MgZnCd3Te5 (P1) by hybrid DFT (HSE06) (remark: doubtful: it includes the strain energy of another functional's geometry) -> energy of mixing from MgZn4Te5 and MgCd4Te5 in the I-4 structure 1.997 meV/atom